crystal; space group; case; theory; remark; energy difference ΔE with respect to the C2 arrangement having 100% dissimilar-atom pairs [meV atom⁻¹]
monoclinic YScSi₂O₇; C2/c; C2 chemical order, 33% hetero-pairs; DFT-PBEsol; doubtful: it includes the strain energy of another functional's geometry; 19.50